Q: What does r²SCAN give for monoclinic Ba₂DyAg₅S₆ (C2/m, #12)?
A: The electron DOS effective mass is 0.62 m_e, the effective density of states at the conduction band edge at 300 K is 1.2e+19 cm^-3, the energy separation between the two lowest conduction bands is 0.66 eV, the mh is 1.1 m_e, the hole density-of-states effective mass is 1.1 m_e and the valence band effective density of states Nv at 300 K is 3e+19 cm^-3.

Task: estimate the r²SCAN result for Nb2NiAu (P4/mmm).
Answer: reflection dip wavelength λ_dip 480 nm and minimum reflectance of the dip 52 %

Q: What does r²SCAN give for tetragonal PdCu₉Au₂ (P4/mmm, #123)?
A: The average volume of palladium atoms by Bader partitioning is 15.7 Å^3, the average volume of copper atoms by Bader partitioning is 11.3 Å^3 and the average volume of gold atoms by Bader partitioning is 18.0 Å^3.

Task: estimate the r²SCAN+U result for cubic barium nickel tungstate (Ba₂NiWO₆) (Fm3̄m, #225).
Answer: largest sphere-integrated spin magnetic moment 1.73 Bohr magnetons
When it is measured, the ordered moment is 2.3 μB (perovskite, for Ni, neutron diffraction).

Task: estimate the r²SCAN shifted to the HSE06 gap result for Ba2VSe3F2 (Pnma).
Answer: refractive index extrapolated to infinite wavelength 2.26, optical permittivity ε_opt 5.11, refractive index at a wavelength of 589 nm 2.49, Δn(λ → ∞) 0.142, birefringence (λ = 589 nm) 0.145 and E_onset (direct absorption, α = 1/μm) 2.05 eV

Q: What does r²SCAN give for Sr2MgAu2 (P4/mbm)?
A: The calculated electronic band gap Eg with SOC included is 0.00 eV.

Task: estimate the r²SCAN result for orthorhombic ScTi₃ (Pmm2, #25).
Answer: Sc 3d PDOS at EF (states/eV/Sc atom) 0.34 and Ti 3d PDOS at EF (states/eV/Ti atom) 0.71

Q: What does r²SCAN+rVV10 give for orthorhombic Rb₂PtAs (Cmcm, #63)?
A: The site-resolved magnetic moment (Pt) is 0.15 Bohr magnetons and the site-resolved magnetic moment (As) is 0.11 Bohr magnetons.